First-principles data

We ran PBEsol ΔSCF on r2SCAN+rVV10 geometries on a surface Hf atom (bonded to 6 O, and to O of the adsorbate; 1.6 Å below the adsorbate-free surface's top heavy atom) beside the adsorbed product of the step O-H* + VOCl3 → O-VOCl2* + HCl on hydroxyl-covered monoclinic HfO2(-111) with OH densities of 2.3 nm⁻² (terminal) and 2.3 nm⁻² (bridging) (areal coverage of 0.76 per square nanometer) (remark: its lab check passed, but had no case like this; the product may have lower forms; less sure for a transition metal in a compound) and found that its core-level Hf 4f7/2 binding-energy shift (relative to the substrate's own line) is 0.11 eV.